Computed values

Within r2SCAN+rVV10, rhombohedral RbKCeTeO6 [R3] is found to have a calculated energy band gap of 2.3 eV.
Within linear response in PBEsol, cubic Na3Mg [Pm-3m] is found to have an electron-phonon coupling constant of 0.29.
Rb2PdCl4 [P4/mmm] was studied in r2SCAN+rVV10, where its crystal density equals 3.18 g/cm^3, its formation energy with respect to competing phases equals -15 meV/atom and its cohesive energy (E_coh) equals 3.29 eV atom⁻¹.
Within r2SCAN, ZrRuSi3 [I4mm] is found to have a volume per atom of 16 A^3/atom.